Computed values

| Compound | Space group | System | Method | Remark | Result |
|---|---|---|---|---|---|
| titanium monoaluminide (TiAl) | No. 187 | scandium dopant on a titanium site, 1 in 18 | PBEsol | - | unit cell dimension a 2.861 Å; c 4.628 Å; average distance from the dopant site to its 12 nearest neighbors 2.920 Å; per-atom volume change ΔV/V0 1.196 % |
| hafnium selenide HfSe | No. 187 | (112̄0)-oriented surface, 5.2 Å film | r2SCAN | - | γ_surf 1.43 J m⁻² |
| Si3C2Ge | C2221 | (110) surface, 4.5 Å film | PBEsol | - | conduction band minimum below the vacuum level 4.22 eV |
| GeSSe | - | two-dimensional crystal | LDA | doubtful | conduction band minimum below the vacuum level 6.20 eV |
| NbAs | I41md | (110) surface, 4.9 Å film | PET-OMat-S (machine-learned potential) | - | γ_surf 1.49 J m⁻² |
| Lu2AlGaO6 | R3 | - | PBE | - | hole effective mass mh* harmonically averaged over directions 2.471 m0; polycrystalline shear modulus in the Voigt-Reuss-Hill approximation 76.92 GPa; E_Hill 195.7 GPa; frequency of the highest optical mode at Γ in the computed cell 659.9 cm^-1; mixing enthalpy with respect to R3c LuAlO₃ and R3c LuGaO₃ 9.273 meV atom⁻¹; νH 0.272 |
| tantalum tungsten nitride TaWN₂ | No. 44 | (1 0 0)-oriented surface, 4.4 Å film | PBE | - | work function Φ 4.20 eV |
| BiSbSe2Te | - | neutral Te vacancy (next to 4 Bi and 2 Sb) in a sheet, 20-atom cell | PBEsol | - | work function Φ 4.86 eV |